CaAlSnGe2 (space group Cm); PET-MAD-S 1.6 (machine-learned potential) (remark: doubtful: the cell and its end members may not have kept one structure); mixing energy relative to CaAl2Ge2 and CaSn2Ge2 in the P-3m1 structure 80.14 meV/atom
Ca2Al3SnGe4 (space group Cm); GGA-PBEsol (remark: doubtful: the cell and its end members may not have kept one structure); mixing energy relative to CaAl2Ge2 and CaSn2Ge2 in the P-3m1 structure 36.90 meV/atom